First-principles data

| Crystal | Case | Functional | Remark | Result |
|---|---|---|---|---|
| Re substituting for Mo adjacent to V_Te in free-standing monolayer 2H-MoTe2 | - | r2SCAN+rVV10 | - | stable charge state at midgap Fermi level 0.00 e |
| bare monoclinic HfO2(-111) | ordered monolayer of the thiol C6H6S (R-SH → RS* + H*, R = phenyl, H* on a surface anion), 2.29 molecules per nm², 1 per cell | rev-vdW-DF2 | - | ⟨N_bonds⟩ (molecule–surface) 2 per molecule; bond length ⟨r(S_mol–Hf_surf)⟩ 2.78 Å |
| scission of surface-bound Mo(C6H6)(CO)2 into surface-bound Mo(C6H6)(CO) and CO on Mo(110) | - | harmonic transition-state theory on rev-vdW-DF2 | this method missed its lab check on barriers; close to its periodic image, so may depend on the cell's size; the saddle has no imaginary mode on a rigid slab; the barrier may be too low, as DFT didn't follow the whole path | log₁₀(k_−1/s⁻¹), reverse step, per site with θ = 1 for each reacting adsorbate, T = 300 °C 5.7 |
| Ir(111) with a quarter monolayer of O adsorbed at fcc hollows in a (2×2) pattern | O atom (in CO; bonded to C) of reacted COS (split into CO (on Ir) and S (on Ir)), coverage = 0.98/nm2 | r2SCAN+rVV10 | other products may be lower | O–C bond length 1.15 Å; z − z(top heavy atom of the adsorbate-free surface) 1.9 Å |